Computed values

HSE06 run on Ra2EuBiO6 in C2/m finished: computed E_g (direct) = 3.47 eV
r2SCAN with HSE06 band edges run on tetragonal YNbO4 in I41/a, No. 88, tungsten incorporated on the niobium sublattice (W_Nb) finished: ZPL for capture of a valence-band hole (initial charge state 0) = 4.19 eV
r2SCAN + spin-orbit coupling run on tetragonal Cu2CoGa in P4/mmm, No. 123 finished: magnetocrystalline anisotropy energy per unit volume = 0.74 MJ/m³, MAE = 0.22 meV per magnetic atom, anisotropy field B_a = 4.5 T, magnetic hardness parameter √(K/(μ₀M_s²)) = 2.33, theoretical limit of the magnetic energy product (BH)_max = 34 kJ/m³
r2SCAN with HSE06 band edges run on hexagonal ZnO in P63mc, No. 186, vanadium incorporated on the zinc sublattice, site 2b at 1/3 2/3 0.83, in the growth that favours it most (remark: further charges may be stable) finished: defect formation energy at the valence band maximum (q = +3) = -4.63 eV
r2SCAN with HSE06 band edges run on triclinic Sr2BiV3O11 in P-1, No. 2, tin incorporated on the bismuth sublattice (Sn_Bi), in the growth that favours it most (remark: further charges may be stable) finished: defect formation energy at mid-gap = -0.14 eV
HSE06 + spin-orbit coupling run on tetragonal K2Na(NH2)3 in P42/m, No. 84, holes (remark: The holes are so heavy that they may hop rather than move in bands, which the calculation assumes) finished: maximum power factor divided by relaxation time at room temperature = 3.5 ×10¹⁰ W/(m K² s)
r2SCAN run on Ta2Co2Au in P4/mbm (remark: The state that began with all its spins parallel has moments of quite other sizes, and lies 22 meV per spin above this order in r2SCAN, which is far less than in the model. So its spins don't follow the model, and none of these values can be relied on) finished: AFM ordering temperature (T_N) = 223 K, Curie–Weiss temperature = -4.3 K
r2SCAN run on cubic ZrFeRuSn in F-43m, No. 216 finished: minimum Zr–Fe interatomic distance = 2.78 Å
r2SCAN run on tetragonal Ba5Rh2Au in I4/mcm, No. 140, 197Au Mössbauer spectrum finished: quadrupolar splitting for Au = -1.62 mm/s, principal component of the electric field gradient at the gold site = -15.3 ×10²¹ V/m², electric field gradient asymmetry η at the gold nucleus = 0.00
r2SCAN + spin-orbit coupling run on trigonal Sn2Sb2Te5 in P-3m1, No. 164 (remark: The undoped crystal's own electrons and holes change the coefficient by 10 μV/K or more up to 10¹⁹ per cm³ at 300 K, up to 10²⁰ at 600 K and up to 10²⁰ at 900 K, and the second set's often at heavier doping and lower temperature too. Those values hang on the overlap, and on giving electrons and holes the same relaxation time. r2SCAN can close a real gap) finished: Seebeck tensor component S_cc at room temperature without doping = 70 μV/K, Seebeck tensor component S_cc at 600 K without doping = 93 μV/K, Seebeck tensor component S_cc at 900 K without doping = 91 μV/K
r2SCAN + spin-orbit coupling run on tetragonal AgIn3As2S2 in P-4m2, No. 115, holes (remark: The undoped crystal's own electrons and holes change the coefficient by 10 μV/K or more up to 10¹⁸ per cm³ at 300 K, up to 10¹⁹ at 600 K and up to 10²⁰ at 900 K, and the second set's often at heavier doping and lower temperature too. Those values, of which some even have their sign reversed, hang on the gap, and on giving electrons and holes the same relaxation time. r2SCAN usually makes a gap too narrow. HSE06 gives these bands a gap of 0.66 eV) finished: Seebeck coefficient (1e+19 cm⁻³ doping, 900 K) = 2 μV/K
r2SCAN+rVV10 run on orthorhombic ordered Hg0.75Cd0.25S in Pmn21, No. 31 finished: root-mean-square displacement of Hg along one axis at 0 K = 0.050 Å, root-mean-square displacement of Cd along one axis at 0 K = 0.049 Å, root-mean-square displacement of S along one axis at 0 K = 0.055 Å
r2SCAN run on Pd6PtAg in P4/mmm finished: principal component of the electric field gradient at the platinum site = 1.91 ×10²¹ V/m², electric field gradient asymmetry η at the platinum nucleus = 0.00
r2SCAN run on tetragonal U2Cu4As5 in I4/mmm, No. 139 finished: U 6d electron count per atom (filled states) = 2.7, U 5f electron count per atom (filled states) = 3.0, centroid of the occupied U 5f PDOS (E_F = 0) = -0.78 eV, Cu 3d electron count per atom (filled states) = 9.7, centroid of the occupied Cu 3d PDOS (E_F = 0) = -3.27 eV, As 4s electron count per atom (filled states) = 1.5
r2SCAN run on orthorhombic V2Ni3Rh3 in Pmmm, No. 47 finished: mean spins by Hirshfeld partitioning (V) = 0.65 μB
r2SCAN run on MoCrFe in Imma finished: average on-site plus induced spin moment μ_s per Cr = 0.55 Bohr magnetons, average on-site plus induced spin moment μ_s per Fe = 1.7 Bohr magnetons
r2SCAN+rVV10 with HSE06 band edges run on PbI2 on PtSeTe finished: CBM of PbI2 relative to PtSeTe = -0.626 eV
r2SCAN+rVV10 with HSE06 band edges run on GeBi2Te4/CdI2 heterobilayer finished: CBM of GeBi2Te4 relative to CdI2 = -1.214 eV
r2SCAN+rVV10 run on Nd3Au3Bi4 in I-43d, 197Au Mössbauer spectrum finished: quadrupolar splitting for Au = -0.12 mm/s, principal component of the electric field gradient at the gold site = -1.10 ×10²¹ V/m², electric field gradient asymmetry η at the gold nucleus = 0.00
r2SCAN run on HoNi2Ge2 in I4/mmm finished: lowest plasmon frequency = 16.32 eV
r2SCAN + spin-orbit coupling run on rhombohedral Mg2CrV3S8 in R-3m, No. 166 finished: magnetocrystalline anisotropy energy per unit volume = 0.18 MJ/m³, MAE = 0.076 meV per magnetic atom, anisotropy field B_a = 1.2 T, magnetic hardness parameter √(K/(μ₀M_s²)) = 1.22, theoretical limit of the magnetic energy product (BH)_max = 30 kJ/m³
r2SCAN + spin-orbit coupling run on tetragonal TiMnCo2Ir2In2 in P-4m2, No. 115 finished: magnetocrystalline anisotropy energy per unit volume = 2.31 MJ/m³, MAE = 0.57 meV per magnetic atom, anisotropy field B_a = 11 T, magnetic hardness parameter √(K/(μ₀M_s²)) = 3.13, theoretical limit of the magnetic energy product (BH)_max = 59 kJ/m³
HSE06 + spin-orbit coupling run on Ti2InC MAX phase finished: intrinsic Seebeck coefficient at room temperature = 8 μV/K
r2SCAN run on orthorhombic SrMg5Au2 in Immm, No. 71 finished: principal component of the electric field gradient at the gold site = -6.33 ×10²¹ V/m², electric field gradient asymmetry η at the gold nucleus = 0.23
r2SCAN run on orthorhombic CaLaRhAu in Amm2, No. 38 finished: principal component of the electric field gradient at the lanthanum site = 2.13 ×10²¹ V/m², electric field gradient asymmetry η at the lanthanum nucleus = 0.05
r2SCAN+rVV10 run on monoclinic Rb4AuHCl2 in P2/m, No. 10 finished: principal component of the electric field gradient at the gold site = 1.55 ×10²¹ V/m², electric field gradient asymmetry η at the gold nucleus = 0.38, absolute value of the nuclear quadrupole coupling constant of gold = 20.5 MHz, highest ν_NQR(Au) = 10.5 MHz
r2SCAN run on Mg3HfPt12 in P4/mmm finished: principal component of the electric field gradient at the hafnium site = -2.06 ×10²¹ V/m², absolute value of the nuclear quadrupole coupling constant of hafnium = 168 MHz, highest ν_NQR(Hf) = 36.0 MHz
r2SCAN run on monoclinic La2RhPdAu in P21/m, No. 11 finished: principal component of the electric field gradient at the gold site = 23.9 ×10²¹ V/m², electric field gradient asymmetry η at the gold nucleus = 0.14, absolute value of the nuclear quadrupole coupling constant of gold = 317 MHz, highest ν_NQR(Au) = 159 MHz
r2SCAN run on tetragonal Y3Zn2In in P4/mmm, No. 123 finished: minimum Y–Zn interatomic distance = 3.06 Å, minimum Y–In interatomic distance = 3.27 Å
r2SCAN run on Hf3Mn2Au in P4/mmm, 197Au Mössbauer spectrum finished: quadrupolar splitting for Au = -1.91 mm/s, principal component of the electric field gradient at the gold site = -18.0 ×10²¹ V/m², electric field gradient asymmetry η at the gold nucleus = 0.00
r2SCAN + spin-orbit coupling run on FeRh5Cu2 in I4/mmm finished: orbital moment of Fe for a-axis magnetisation = 0.055 Bohr magnetons, Fe orbital magnetic moment (spin quantization axis along [0 0.61 1]) = 0.055 Bohr magnetons
r2SCAN run on orthorhombic NbRuRhIr in Pmmm, No. 47 finished: absolute value of the nuclear quadrupole coupling constant of iridium = 73.7 MHz, highest ν_NQR(Ir) = 37.1 MHz